Calculated properties

Ru substituting for Al at the Σ5 (310)[001] symmetric tilt grain boundary in CsCl-type IrAl, substituting on the most open Al site, one solute atom per 0.85 nm²
functional: r2SCAN meta-GGA
remark: not checked against measurements
segregation energy from a substitutional site in bulk IrAl (negative if bound): -1.62 eV

P substituting for Al at the metastable form of the coincidence interface of IrAl(110) with O-terminated α-quartz SiO2(0001), substituting for Al 0.6 Å from the interface plane, one solute atom per 1.27 nm², matched at 10:6 surface cells, rotated by 0°, SiO2 strained by 1.4% and -0.6%
functional: r2SCAN meta-GGA
remark: not checked against measurements; an idealized interface, with no sites tried inside the SiO2; the partner has distorted; the clean interface may be only metastable; the host has moments that may be an artifact
segregation energy from a substitutional site in bulk IrAl (negative if bound): -2.20 eV